Computed values

Crystal & Symmetry & Theory & Result \\
\hline
Bi4O5S & Ccc2 & r2SCAN meta-GGA & volume 18.0 Å³ per atom \\
monoclinic NiAl2P2S8 & C2/m & HSE06 hybrid DFT & calculated band gap 2.27 eV \\